DFT results

TaNbW2Mo2 (Amm2), (010) surface, 9.0 Å film | PBE | vacuum work function 4.66 eV
Al4PAs2Sb (P-42m), Se substituting for P, 1 in 4 | r2SCAN | lattice constant a 5.757 angstrom | unit-cell edge length c 5.782 angstrom | average nearest-neighbor distance at the 4-coordinate dopant site 2.575 angstrom | relative variation of the volume per atom 0.682 %